DFT results

BiSbS3 (#5), under biaxial strain of +3.6% in the (100) plane, other dimensions fixed by DFT (LDA) => computed minimum direct band gap 1.351 eV
YInAl2As4 (P4/mmm) by DFT (r2SCAN) => ΔEf -0.50 eV per atom
MgCuAl2 (Cmcm), +2.25% shear strain between [100] and [010] by PET-OMAD-S (machine-learned potential) => strain-induced change in total energy 0.874 meV/atom, tangential stress 0.786 GPa
hexagonal La2O3, uniaxial [11-20] strain of +1% by DFT-PBEsol => min. optical phonon freq. at Γ (imag. as negative) 103.7 cm-1
CoScCa3O6 (#167) by PBE+U => magnetization M 0.00 μ_B/atom
GaInLa (#187), biaxial ε∥ = +1.5%, (10-10) plane by PET-OMat-S (machine-learned potential) => average volume per atom 27.5 Å³/atom
GaInP2 (#156) by vdW-DF => average volume per atom 25.2 Å³/atom
FeTiLa2O6 (#123) by DFT-PBE => ΔEf -2.82 eV per atom
Mn3AgCs2F12 (#166) by DFT (r2SCAN) => magnetization M 0.67 μ_B/atom
FeAgO2 (#63), ε = +3% along [100], all other strain components zero by DFT-PBE => magnetization M 0.00 μ_B/atom
VPt2Se4Te2 (P-3m1), -1% biaxial strain in the (0001) plane by PBE+D3(BJ) => electronic DOS in a window of about ±0.2 eV centered on the Fermi energy 0.493 states/eV per atom, spin polarization P close to the Fermi level 68.01 %, largest single-site spin moment (m_max) 1.618 μ_B, strain-induced change in total energy 1.864 meV/atom, half-trace of the in-plane stress tensor (compression negative) -1.354 GPa
In7P6As (Cm) by PET-MAD-S 1.6 (machine-learned potential) => min. optical phonon freq. at Γ (imag. as negative) 50.31 cm-1
CuCo (#194), uniaxial [1-100] strain of -0.8% by MEAM (force field) => average volume per atom 11.6 Å³/atom
InZnScO4 (#160) by DFT-PBE => bulk modulus 142 GPa
Al6WTi (#12), uniaxial [010] strain of +3% by LAK => electronic DOS in a window of about ±0.2 eV centered on the Fermi energy 0.210 states/eV per atom
SnSSe (#10), uniaxial [001] strain of +2% by PBE+D3(BJ) (remark: without LO-TO splitting) => highest optical phonon frequency at Γ 298 cm-1
FeCoNi2 (Pmm2), -0.5% uniaxial strain along [001] by MEAM (force field) => strain-induced change in total energy 0.171 meV/atom, uniaxial stress (tension positive) -0.975 GPa
K2BaSnO4 (C2/m) by DFT-PBEsol => min. Sn–1NN distance 2.057 Å, maximum first-shell Sn–neighbour separation r_max 2.229 Å
CSi11 (#156) by SevenNet-l3i5 (machine-learned potential) => ΔEf 0.17 eV per atom
CoFe2 (#69) by optB86b-vdW => electronic DOS in a window of about ±0.2 eV centered on the Fermi energy 0.782 states/eV per atom, avg. Fermi velocity vF 3.536 10⁵ m/s, spin polarization P close to the Fermi level -35.66 %, largest single-site spin moment (m_max) 2.469 μ_B
CoW2Si (#216) by DFT (r2SCAN) => computed bandgap energy 0.00 eV
Ge2Si5C5 (Cm) by MS2 (remark: doubtful: it includes the strain energy of another functional's geometry) => ΔEf 0.62 eV per atom
BiCuK2Cl6 (#225) by rev-vdW-DF2 => average volume per atom 28.1 Å³/atom
Nb6C5 (#12), lattice parameters set to Mo6C5 values by DFT-PBE => average nearest-neighbor distance 2.124 Å, average distance from the Nb site to its 5 nearest neighbors 2.171 Å